r2SCAN meta-GGA run on amorphous InGaZnO4 cooled from the melt at 270 K/ps, Zn atom (neighbours O at 1.98, 2.03, 2.07, 2.16 and 2.45 Å; nearest metal Ga at 2.91 Å; 2.51 Å from the defect) at interstitial H (charge +1; as a hydroxyl; nearest metals In at 2.5 Å, Zn at 2.5 Å, Zn at 2.7 Å, Zn at 2.7 Å and In at 2.7 Å) (remark: such values missed their lab check; a learned potential made the glass) finished: ⁶⁷Zn quadrupole coupling constant (C_Q) = -16.1 MHz, η (EFG) = 0.31
LAK run on interstitial N in an amorphous HfO2 stack with W(110) electrodes on both sides and 6.2 extra O per nm², at interface 1, 1.3 Å away from the last atomic plane of the electrode, 8.8×10¹³ cm⁻² (remark: one site in one model; includes a wider rearrangement of the stack; not checked against measurements) finished: formation energy at the metal gate Fermi level, chemical potential from N2 molecules = -1.40 eV
harmonic transition-state theory on r2SCAN+rVV10//rev-vdW-DF2 run on the reaction MoOCl3* → MoOCl2* + Cl* on Mo(111) (remark: the same calculation in rev-vdW-DF2 missed its lab check on barriers; it probably has a faster way to split; no saddle, as the path falls straight to the products; a reactant or product has no intact minimum; further bonds break past the saddle) finished: lg(k_rev/s⁻¹) at 300 °C, site-normalised, unit coverages = 3.4
transition-state theory on r2SCAN+rVV10 run on amorphous HfO2 film surface with an areal OH density of 6.7/nm², reaction O-H* + HfCp2Me2 → O-Hf(C5H5)Me2* + CpH (HfCp2Me2 = bis(cyclopentadienyl)dimethylhafnium) at a full inhibitor layer of aniline (bound by aniline + OH* → C6H6N* + H2O; 4.2 per nm²), lateral cell area 1.19 nm², under 10 Pa of gas (remark: not checked against measurements; from a constrained structure, not a true saddle; one patch of a glass that a learned potential made; with estimated vibrations) finished: log10 of the prefactor of the reaction from the adsorbed state in s⁻¹ at 250 °C = 11.3, log10(k/s⁻¹) from the adsorbed state at 250 °C = -46.7
PBE0-D3(BJ)//ωB97X-D3(BJ) run on gas-phase F⁺ formation via e⁻ + SbF → Sb + F⁺ + 2e⁻ (remark: not checked against measurements) finished: thermodynamic threshold energy at 0 K = 21.50 eV
BEEF-vdW on rescaled rev-vdW-DF2 geometries run on CsCl-type RuSi(110) slab with one F-for-Si substitution 2.1 Å below its Ru/Si-terminated surface (remark: the same calculation in rev-vdW-DF2 missed its lab check on pure metals) finished: F-for-Si substitutional energy with μ(F) = E(HF, gas) − ½E(H2, gas) and μ(Si) = E(solid Si) per atom = 4.21 eV, impurity segregation energy, E(this site) − E(same site type 4.2 Å deep) = 0.53 eV
r2SCAN meta-GGA run on α-Ti (space group P63/mmc) (remark: not checked against measurements; the lattice has imaginary phonons at 295 K in one or more functionals) finished: S_h,closed/S_FS (area ratio, closed hole pockets to total Fermi surface) = 43 %, closed electron pockets, proportion of FS area = 57 %
r2SCAN+rVV10 run on AlN (wurtzite), In content 8.33% of cation sites, (0001)-oriented film at -1% biaxial strain, single Al44In4N48 special quasirandom structure, monodomain (remark: not checked against measurements) finished: elastic modulus C11 = 404 GPa, elastic modulus C12 = 152 GPa, elastic modulus C13 = 109 GPa, elastic modulus C33 = 400 GPa, elastic modulus C44 = 109 GPa
LAK on r2SCAN geometries run on amorphous In-Zn oxide (In:Zn = 5:1), O atom (bonded to 3 In; to 3 In and 1 Zn without the defect; 2.49 Å from the defect) at interstitial H (charge -1; as H on metal; nearest metals Zn at 1.6 Å, In at 1.9 Å, In at 2.9 Å, Zn at 3.1 Å and In at 3.5 Å) (remark: such values missed their lab check; a learned potential made the glass; usually not the lowest form at this charge) finished: NQCC C_Q for ¹⁷O = 5.40 MHz
DFT (PBEsol) run on zircon-type HfSiO4, Al_i migration, path: the lowest for long-range travel along one line, charge +3 (remark: not checked against measurements) finished: minimum eigenvalue of ΔP_ij = P_ij(saddle) − ⟨P_ij(ground state)⟩, averaged over orientations, P being the elastic dipole tensor (positive for expansion) = 0.0 eV, intermediate principal component of the activation elastic dipole, saddle point minus orientation-averaged ground state (positive if it expands the crystal) = 3.9 eV, maximum eigenvalue of the elastic dipole difference P_saddle − ⟨P_gs⟩, with ⟨ ⟩ the average over orientations (positive = expansive) = 4.6 eV
r2SCAN+rVV10 on r2SCAN geometries run on an extra Al atom in hydrogenated amorphous silicon nitride (SiN:H) with 20% H, mean over cells' lowest sites (remark: not checked against measurements; the glass is a bond-switching model; the guest binds to a flaw of the glass in some cells) finished: (+3/+1) thermodynamic transition level above the valence band edge = 0.41 eV
PBE0-D3(BJ)//ωB97X-D3(BJ) run on the gas-phase reaction SiCl(CH3)3 + B(OH)(OSiH3)2 → Si(CH3)3(OB(OSiH3)2) + HCl, second reactant: a molecular model of boron's hydroxyl; surface modeled: silica (remark: not checked against measurements) finished: activation enthalpy at 298 K relative to the separated reactants on the singlet surface = 120.4 kJ mol⁻¹
CCSD(T)//ωB97X-D3(BJ) run on dissociative electron attachment to gas-phase CuBr2 yielding CuBr⁻ + Br (remark: not checked against measurements) finished: thermodynamic threshold energy at 0 K = 0.61 eV
r2SCAN + T-matrix and Boltzmann transport run on wurtzite BeO (space group P63mc), Si dopant on a Be site (Si_Be), [defect] = 1×10²⁰ cm⁻³, q = +2, ignoring scattering from mobile carriers (remark: this method missed its lab check on dopants that give free carriers) finished: avg. phonon-defect scattering rate (ΔM only, f = 3 THz) = 0.25 ns⁻¹, avg. phonon-defect scattering rate (ΔM only, f = 4 THz) = 0.93 ns⁻¹, avg. phonon-defect scattering rate (ΔM only, f = 6 THz) = 7.9 ns⁻¹, avg. phonon-defect scattering rate (ΔM only, f = 8 THz) = 57 ns⁻¹, avg. phonon-defect scattering rate (ΔM only, f = 12 THz) = 52 ns⁻¹, avg. phonon-defect scattering rate (ΔM only, f = 16 THz) = 76 ns⁻¹
ωB97X-D3(BJ) run on gaseous Ta(OMe)4, name: tetramethoxotantalum finished: zero-point vibrational energy = 4.551 eV
LAK on r2SCAN geometries run on amorphous indium gallium zinc oxide with an atomic ratio of In:Ga:Zn = 3:1:2, Ga atom (bonded to 4 O at 1.83 to 1.90 Å) (the lower in coupling of 2 such), quenched structure 7, no defects (remark: such values missed their lab check; a learned potential made the glass) finished: ⁷¹Ga quadrupole coupling C_Q (eQV_zz/h) = 12.7 MHz
scalar-relativistic r2SCAN run on free pair of neutral argon and titanium atoms, lowest electronic state identified finished: HOMO energy at 0.2 Å = -5.59 eV, HOMO energy at 0.25 Å = -4.55 eV, HOMO energy at 0.3 Å = -4.18 eV, HOMO energy at 0.35 Å = -4.08 eV, HOMO energy at 0.4 Å = -3.51 eV, HOMO energy at 0.45 Å = -4.37 eV
ωB97X-D3(BJ) run on exchange reaction WCl6(g) + SiH2I2(g) → WCl5I(g) + SiH2ClI(g) finished: W-I distance (new bond, first product) = 2.61 Å, MBO of the newly formed W–I bond in product 1 = 1.24, Hirshfeld charge q(W) in the first product = 0.53 e, distance between the newly bonded Si and Cl atoms in the second product = 2.04 Å, MBO(Si–Cl) for the new bond in the second product = 1.18, partial atomic charge of silicon in the second product (Hirshfeld method) = 0.30 e
rev-vdW-DF2 run on surface step Co(CH2CHCH2)(ads) → Co(ads) + CH2CHCH2(ads) on CoAl(110) with mixed Al/Co termination (remark: the saddle has no imaginary mode on a rigid slab) finished: d(Co–C) at the transition state for the bond being cleaved = 3.25 Å, net Bader charge of the adsorbate at the transition state = -1.17 e, ZPE difference between transition state and initial state = -0.04 eV
transition-state theory on optB88-vdW//r2SCAN+rVV10 run on bare Ru(0001), reaction [C5H14NSi]* + Ru(EtCp)(dmpd) → dmpd* + [C5H14NSi]Ru(EtCp)* (Ru(EtCp)(dmpd) = (2,4-dimethylpentadienyl)(ethylcyclopentadienyl)ruthenium) at a full inhibitor layer of (dimethylamino)trimethylsilane (bound by SiMe3(NMe2) → SiC5H14N* + ½ H2; 1.9 per nm²), 1.57 nm² cell, gas at 10 Pa (remark: not checked against measurements; from a constrained structure, not a true saddle; the final products' energy is unknown; with estimated vibrations) finished: base-10 logarithm of the per-site net rate in s⁻¹ at 150 °C, assuming no competing reactions = -42.4, base-10 logarithm of the per-site net rate in s⁻¹ at 250 °C, assuming no competing reactions = -34.5, base-10 logarithm of the per-site net rate in s⁻¹ at 350 °C, assuming no competing reactions = -29.1
HSE06 ΔSCF on r2SCAN+rVV10 geometries run on α-cristobalite SiO2(101) with 4.9 single silanols per nm², Cl atom (bonded to Hf; accepting an H bond from O; Cl-Hf 2.37 Å; one of 2 alike) of intact adsorbed HfCl4, coverage 0.61 per nm² (remark: its lab check passed, but had no case like this) finished: Cl 2p3/2 XPS peak position on a binding-energy scale zeroed at the adsorbate-free surface's vacuum level and calibrated with one measured line = 204.84 eV
LC-ωPBE-D3(BJ)/SMD//B3LYP-D4 run on aqueous etching reaction in which HF acts with HCl to split the Si–N bond of Si(NHSiH3)2F-NHSiH3 (a model cluster for Si3N4), with 3 extra water molecules treated explicitly, 1 mol L⁻¹ preassembled etchant, via an associative pathway (remark: this method missed its lab check; in ωB97M-V/SMD it lies below a neighboring minimum, so is no barrier from that side) finished: fourth transition-state free energy with respect to infinitely separated reactants (hydrogen transfer, 25 °C) = -37.2 kJ mol⁻¹
rev-vdW-DF2 run on O/RhSi(011) with Si termination (MnP-type, b < a < c setting), supercell area of 1.58 nm² (remark: lies above a mixture of thinner and denser layers in rev-vdW-DF2) finished: work function for an areal density of 2.5 adsorbates per nm² = 5.74 eV, mean atoms-in-molecules (Bader) net charge per adsorbate at 2.5 per square nanometre = -1.28 e
DFT (PBEsol) run on 4H-SiC, vacancy-mediated O diffusion on the C sublattice, path: the lowest for long-range travel within one plane, charge 0 (remark: not checked against measurements) finished: diffusion barrier = 2.84 eV
ωB97M-V//ωB97X-D3(BJ) run on gaseous Ni(CO)(PMe3), name: carbonyl(trimethylphosphine)nickel finished: Ni 3d contribution to the orbital from which the electron is removed in vertical ionisation = 72 %, Ni 4s contribution to the orbital from which the electron is removed in vertical ionisation = 25 %, root-mean-square orbital radius r_rms of the electron removed by vertical ionization = 1.1 Å
RPBE-D3//r2SCAN+rVV10 run on SiH(NMe2)3 adsorbed on bare α-Al2O3(0001), molecularly adsorbed at 0.73 per nm² (remark: not checked against measurements) finished: E_slab+ads − E_slab − E_ads,free = -2.23 eV
CCSD(T)//ωB97X-D3(BJ) run on gas-phase dissociative ionization e⁻ + GeMe(NMe2) → GeMe + NMe2⁺ + 2 e⁻ (remark: not checked against measurements; a ground state's spin is unsure; the ion is taken intact, though it has a lower isomer) finished: thermodynamic threshold energy at 0 K = 12.34 eV
r2SCAN-D4//ωB97X-D3(BJ) run on gas-phase ion-pair formation e⁻ + iPr-amd → CH3CNCH(CH3)2⁺ + NiPr⁻ + e⁻, parent molecule: the neutral radical of the N,N'-diisopropylacetamidinato ligand (remark: not checked against measurements) finished: thermodynamic threshold energy at 0 K = 8.58 eV
rev-vdW-DF2 run on CH2N on the Si/Ti-terminated C54 TiSi2(131) surface (a < b < c setting) finished: d_min(C–Ti), adsorbate C to surface Ti = 2.19 Å, d_min(N–Si), adsorbate N to surface Si = 1.76 Å, d_min(N–Ti), adsorbate N to surface Ti = 2.02 Å, d(C–H) in the adsorbate = 1.10 Å, d(C–N) in the adsorbate = 1.40 Å
ωB97M-V/SMD//B3LYP-D4 run on the aqueous cleavage of the Si-O bond of Si(OSiH3)2(OH)-OSiH3 (a cluster model of SiO2) by water (helped by HF), 3 further explicit waters, etchant at 1 mol/L, associative path (remark: this method missed its lab check; the change with temperature is unreliable) finished: maximum Gibbs energy rise from the reactants or any minimum to a later transition state at 80 °C = 100.0 kJ mol⁻¹, decadic logarithm of the Eyring–Polanyi rate per bond in s⁻¹ at 80 °C with etchant at 1 mol dm⁻³ = -1.9
LAK + Landauer transport run on CsCl-type IrAl(110) / about 10 Å of melt-quenched TiN / CsCl-type IrAl(110) junction, ground state among 3 small samples only, first-named layer at the bottom, close-packed rows parallel across the stack (remark: the same calculation in r2SCAN missed its lab check on sharp joins of pure metals; a learned potential made the glass) finished: ASR (area-specific resistance) = 19.4 fΩ m², R̄ = 84.5 %, area-normalised Landauer conductance, G/A = 0.04364 ×10¹⁵ S/m²
r2SCAN ΔSCF run on AlN, H–Ga defect pair (H_i–Ga_Al), charge +1, atom: Ga with 4 N at 1.93 to 1.95 Å, part of the defect (remark: such values missed their lab check, which had only other elements) finished: Ga 2p core-level binding energy shift relative to substitutional Ga on the Al site in charge state 0 = 0.49 eV, initial-state Ga 2p binding-energy shift with respect to the Ga_Al defect with charge 0 = 0.48 eV, final-state contribution to the Ga 2p core-level shift relative to Ga on the Al site in charge state 0 = 0.01 eV